Computed values

We ran r2SCAN on monoclinic ditellurium pentoxide (Te2O5) [P21] and found that its conduction-band density-of-states effective mass is 1.5 mₑ, its conduction-band effective DOS at 300 K is 4.5e+19 per cm³, its splitting between the lowest and second-lowest conduction bands is 2.07 eV, its hole effective mass mp* is 3.8 mₑ, its hole density-of-states effective mass is 5.3 mₑ and its effective density of states in the valence band at 300 K is 3.1e+20 per cm³. We ran r2SCAN on rhombohedral Mg2Ga3CrS8 [R-3m] and found that its conduction-band density-of-states effective mass is 0.65 mₑ, its conduction-band effective DOS at 300 K is 1.3e+19 per cm³, its gap to the next-higher conduction band in the same spin channel is 0.00 eV, its hole effective mass mp* is 1.5 mₑ, its hole density-of-states effective mass is 7.4 mₑ and its effective density of states in the valence band at 300 K is 5.1e+20 per cm³. We ran r²SCAN+rVV10 on C19H14F3N3 [P-1] and found that its conduction-band density-of-states effective mass is 6.2 mₑ, its conduction-band effective DOS at 300 K is 3.9e+20 per cm³, its splitting between the lowest and second-lowest conduction bands is 0.22 eV, its hole effective mass mp* is 17 mₑ, its hole density-of-states effective mass is 9.4 mₑ and its effective density of states in the valence band at 300 K is 7.3e+20 per cm³. When orthorhombic C14H12Br2S3 [P21212] is calculated with r²SCAN+rVV10, the conduction-band density-of-states effective mass is 7.9 mₑ, the conduction-band effective DOS at 300 K is 5.6e+20 per cm³, the splitting between the lowest and second-lowest conduction bands is 0.00 eV, the hole effective mass mp* is 6.9 mₑ, the hole density-of-states effective mass is 7.4 mₑ and the effective density of states in the valence band at 300 K is 5.1e+20 per cm³. When C8H5NO2 [P-1] is calculated with r²SCAN+rVV10, the conduction-band density-of-states effective mass is 5.6 mₑ, the conduction-band effective DOS at 300 K is 3.3e+20 per cm³, the splitting between the lowest and second-lowest conduction bands is 0.08 eV, the hole effective mass mp* is 3.0 mₑ, the hole density-of-states effective mass is 8.4 mₑ and the effective density of states in the valence band at 300 K is 6.1e+20 per cm³. When tetragonal Li2HgGeO4 [I-42m] is calculated with r2SCAN, the conduction-band density-of-states effective mass is 0.32 mₑ, the conduction-band effective DOS at 300 K is 4.4e+18 per cm³, the splitting between the lowest and second-lowest conduction bands is 4.86 eV, the hole effective mass mp* is 1.9 mₑ, the hole density-of-states effective mass is 5.3 mₑ and the effective density of states in the valence band at 300 K is 3.1e+20 per cm³. When monoclinic SrAuSbTe3 [P21/m] is calculated with r²SCAN+rVV10, the conduction-band density-of-states effective mass is 0.59 mₑ, the conduction-band effective DOS at 300 K is 1.1e+19 per cm³, the splitting between the lowest and second-lowest conduction bands is 0.26 eV, the hole effective mass mp* is 0.72 mₑ, the hole density-of-states effective mass is 2.1 mₑ and the effective density of states in the valence band at 300 K is 7.5e+19 per cm³. We ran r²SCAN+rVV10 on tetragonal In2NpCl6 [P42/mnm] and found that its conduction-band density-of-states effective mass is 12 mₑ, its conduction-band effective DOS at 300 K is 1.1e+21 per cm³, its gap to the next-higher conduction band in the same spin channel is 0.00 eV, its hole effective mass mp* is 0.98 mₑ, its hole density-of-states effective mass is 1.0 mₑ and its effective density of states in the valence band at 300 K is 2.7e+19 per cm³. When monoclinic Mn3SnO8 [P2] is calculated with r²SCAN+U, the conduction-band density-of-states effective mass is 1.8 mₑ, the conduction-band effective DOS at 300 K is 5.9e+19 per cm³, the gap to the next-higher conduction band in the same spin channel is 0.63 eV, the hole effective mass mp* is 3.9 mₑ, the hole density-of-states effective mass is 5.7 mₑ and the effective density of states in the valence band at 300 K is 3.4e+20 per cm³. We ran r2SCAN on hexagonal LaPoF [P63/mmc] and found that its conduction-band density-of-states effective mass is 0.33 mₑ, its conduction-band effective DOS at 300 K is 4.8e+18 per cm³, its splitting between the lowest and second-lowest conduction bands is 1.05 eV, its hole effective mass mp* is 0.82 mₑ, its hole density-of-states effective mass is 1.3 mₑ and its effective density of states in the valence band at 300 K is 3.7e+19 per cm³. We ran r2SCAN on monoclinic RaPu(PO4)2 [C2/c] and found that its conduction-band density-of-states effective mass is 16 mₑ, its conduction-band effective DOS at 300 K is 1.6e+21 per cm³, its gap to the next-higher conduction band in the same spin channel is 0.00 eV, its opposite-spin CB edge relative to the overall CB minimum is 0.95 eV, its hole effective mass mp* is 24 mₑ and its hole density-of-states effective mass is 11 mₑ. When monoclinic Cs2NiCo3F12 [C2/m] is calculated with r²SCAN+U, the conduction-band density-of-states effective mass is 11 mₑ, the conduction-band effective DOS at 300 K is 8.6e+20 per cm³, the gap to the next-higher conduction band in the same spin channel is 0.07 eV, the opposite-spin CB edge relative to the overall CB minimum is 3.33 eV, the hole effective mass mp* is 41 mₑ and the hole density-of-states effective mass is 14 mₑ.